Computed values

r2SCAN run on Sr2La2MgSn3O12 (P1) finished: density = 6.46 g/cm³, energy above competing phases = 11 meV/atom, cohesive energy = 5.60 eV/atom
r2SCAN run on AgCuHgSnS4 (I-4) finished: density = 5.61 g/cm³, energy above competing phases = 2 meV/atom, cohesive energy = 3.14 eV/atom
r²SCAN+rVV10 run on Cd2SiS4 (I-42m) finished: density = 3.73 g/cm³, energy above competing phases = 7 meV/atom, cohesive energy = 3.61 eV/atom
r2SCAN run on margarosanite (Ca2PbSi3O9) finished: density = 4.35 g/cm³, energy above competing phases = -4 meV/atom, cohesive energy = 6.06 eV/atom; vs lab value: density = 4.31 g/cm³ (margarosanite)
r²SCAN+rVV10 run on lithium magnesium indium telluride (LiMg2InTe4) (I-42m) finished: density = 4.27 g/cm³, energy above competing phases = 3 meV/atom, cohesive energy = 3.12 eV/atom
r²SCAN+rVV10 run on ordered Ga0.5Al0.5P (P-4m2) finished: density = 3.25 g/cm³, energy above competing phases = 4 meV/atom, cohesive energy = 4.09 eV/atom
r²SCAN+rVV10 run on zirconium tin oxide (ZrSnO4) (P2/c) finished: density = 6.26 g/cm³, energy above competing phases = 43 meV/atom, cohesive energy = 6.31 eV/atom
r2SCAN run on Ca3Ni8Pt intermetallic (R-3m) finished: density = 7.42 g/cm³, energy above competing phases = -6 meV/atom, cohesive energy = 4.35 eV/atom, states at Fermi level = 0.64 per eV per atom